First-principles data

According to HSE06@PBE, rhombohedral ordered Mg0.5Zn0.5S0.5Se0.5 in R3m has a calculated band gap Eg of 2.9 eV.

At the HSE06 level, a film with its surfaces parallel to the (10-10) planes of Sc3RhAl3Sn2 (approximately 12 Å thick, indexed in the unit cell of the ordered structure) shows an average DOS within approximately ±0.2 eV of the Fermi level of 0.341 states/eV per atom.

According to vdW-DF, a (100)-oriented surface of tetragonal WPtCu in P4/nmm (5.5 Å slab) has a workfunction of 4.4 eV.

According to PBEsol, tetragonal Co8Ge in I4/mmm has an average DOS within approximately ±0.4 eV of the Fermi level of 1.085 states/eV per atom, a spin polarisation near the Fermi level of -48.20 % and a maximum spin magnetic moment on a single atom of 1.484 μB.

At the r2SCAN level, tetragonal Be2SiCN4 in I-4 shows a directionally averaged hole effective mass (harmonic mean) of 0.652 m₀ and an excess enthalpy over a mechanical mixture of I-42d BeCN2 and I-42d BeSiN2 of 78.62 meV atom⁻¹.

At the PBEsol+DMFT level, Nb2S9 in P-1 shows a largest paramagnetic-state d-shell local moment at long times of 0.063 μB and a max. d-shell μ_inst of 1.625 μB.

At the r²SCAN+rVV10 level, a neutral Fe vacancy (site 2 of 5) in orthorhombic Fe7NiB4 in Amm2 (36-atom cell, chemical potentials of the pure elements) (remark: doubtful: it includes the strain energy of another functional's geometry) shows a defect formation enthalpy ΔHf of 2.2 eV.

According to PBEsol, a Mn substitutional on Cu in tetragonal HfPt6Cu in P4/mmm (1-in-4 replacement) (remark: doubtful) has a total magnetic moment per cell of 3.764 μB.

According to r2SCAN, Au4ZnHgGe2S8 in Pm has a formation energy per atom of -0.2 eV per atom.

At the HSE06 level, a Si substitutional on P (next to 4 In) in monoclinic In2AlN2P in Pm (1-in-4 replacement) shows a substitutional energy of 1.9 eV.

At the LDA level, InGaSb2 in P4/mmm shows an average DOS within approximately ±0.4 eV of the Fermi level of 0.584 states/eV per atom.

At the PBEsol level, Cu substituting for Co (12-fold site) in Co21B6Sn2 in Fm-3m (1 in 21) shows a substitutional energy of 0.0 eV.